{"formula": "SnCuLi2", "sg": "F-43m", "xc": "PET-OMat-S (machine-learned potential)", "formation energy [eV per atom]": -0.3}
{"formula": "ScYN2", "sg": "P4/mmm", "xc": "DFT (r2SCAN)", "formation energy [eV per atom]": -2.0}